Rb2FeBr5 [I4mm] / PET-OMat-S (machine-learned potential) (remark: not the ground state) / mean atomic volume 38.5 Å³/atom
TiVO4 [I-4m2, #119] / r²SCAN / density of electronic states g(E) within roughly 0.2 eV on either side of the Fermi level 0.527 states/eV per atom / spin polarization around the Fermi energy 99.97 % / highest spin moment of any atom 1.047 μB
HfN (hafnium nitride) [P63/mmc, #194], started as P63/mmc / HSE06 (remark: doubtful) / average vF 8.090 10⁵ m/s
CeCuIn2 [Cmcm, #63] / SevenNet-l3i5 (machine-learned potential) (remark: doubtful: it relaxed to a cell whose proportions differ from the given one's by over 8%) / mean atomic volume 23.0 Å³/atom
NbMoCo8Al2 [P3m1] / HSE06 (remark: doubtful) / formation energy -0.14 eV per atom
Ga2Al5Sb7 [R3m, #160] / r²SCAN / mean atomic volume 29.4 Å³/atom
TaZn3 [P-6m2, #187] / HSE06 / density of electronic states g(E) within roughly 0.2 eV on either side of the Fermi level 0.405 states/eV per atom / average vF 5.929 10⁵ m/s / Voigt–Reuss–Hill shear modulus 51.77 GPa / Young's modulus E in the Hill approximation 134.1 GPa / C11 164.3 GPa / C12 98.01 GPa
Rb3Cs3Cd6AsP5 [P31m], -2.25% uniaxial strain along [1-100] / HSE06 / calculated Eg 0.78 eV
Nb2Au4Cd3 [P-3m1, #164] / PET-MAD-S 1.6 (machine-learned potential) / formation energy 0.00 eV per atom
CaAl2ZrO6 [P4/mmm, #123], on the lattice of SrAl2ZrO6 / HSEsol / calculated minimum direct energy gap 3.795 eV
CoPd2Ni6 [C2/m, #12] / SevenNet-0 (machine-learned potential) / mean atomic volume 11.9 Å³/atom
AuAsS [Pca21], +3% biaxial strain in the (001) plane / SCAN / calculated Eg 0.71 eV
SiGe [I-4, #82], on the lattice of SiSn / PBE0 / calculated minimum direct energy gap 0.256 eV
MoNbAs3 [C2/m, #12], -2.4% biaxial strain in the (100) plane, other dimensions held / r²SCAN / mean nearest-neighbor separation 2.504 Å / smallest first-neighbour distance of molybdenum 2.483 Å / distance from molybdenum to the furthest atom in its first coordination sphere 2.601 Å
Cu5In2 [Cccm, #66] / PET-OMat-S (machine-learned potential) / formation energy 0.00 eV per atom
Mg2VO3 [P-3m1, #164] / PET-OMat-S (machine-learned potential) (remark: doubtful: it relaxed to a cell whose proportions differ from the given one's by over 8%) / B0 147 GPa